the bimolecular gas-phase exchange TaHCl4 + SiH4 → TaH2Cl3 + SiH3Cl was studied in ωB97M-V//ωB97X-D3(BJ) (remark: not checked against measurements), where its reaction enthalpy at 298 K equals 54.9 kJ/mol, its Gibbs energy of reaction at 100 °C and 1 bar equals 48.5 kJ/mol, its Gibbs energy of reaction at 200 °C and 1 bar equals 46.7 kJ/mol, its Gibbs energy of reaction at 300 °C and 1 bar equals 44.9 kJ/mol and its Gibbs energy of reaction at 400 °C and 1 bar equals 43.1 kJ/mol.
A surface Ru atom (bonded to 9 Ru, and to N of the adsorbate; level with the adsorbate-free surface's top heavy atom; one of 2 alike) beside the adsorbed product of the step SiMe3(NMe2) → SiMe3* + NMe2* on clean Ru(0001) (coverage = 0.99/nm2) was studied in PBEsol ΔSCF on r2SCAN+rVV10 geometries (remark: its lab check passed, but had no case like this; the product may have lower forms), where its core-level Ru 3d5/2 binding energy (from the Fermi level, calibrated to one measured line) equals 279.82 eV and its core-level Ru 3d5/2 binding-energy shift (relative to the substrate's own line) equals -0.18 eV.
Within LC-ωPBE-D3(BJ)/SMD//B3LYP-D4, Ga–O bond cleavage in Ga(OH)F(H2O)-OGa(OH)2(H2O) (a cluster model of Ga2O3) by HF2⁻ in aqueous solution (1 M etchant, 3 more waters treated explicitly, bond from the metal to the incoming group forms first) (remark: this method missed its lab check; includes the metal's uptake of water; the metal may hold too few waters; forms with a further bridge, which can be much lower, were left out) is found to have a Gibbs energy of the reactant complex relative to the separated reactants (25 °C) of -8.0 kJ/mol and a Gibbs energy of the first transition state relative to the separated reactants (Ga-F forms, 25 °C) of 17.3 kJ/mol.
Within r2SCAN on HSE06 geometries, the Al–F complex (AlGe–FO) in hexagonal GeO2 (charge -1, spin 1/2, about C1 symmetry, nucleus: O with 1 Ge at 1.71 Å and 1 Al at 1.74 Å, 3.23 Å from the atom with the most spin) (remark: this charge is never the stable one) is found to have a quadrupole coupling eQVzz/h of ¹⁷O of -6.61 MHz and a net spin on the atom (in its Voronoi cell) of 0.019 electrons.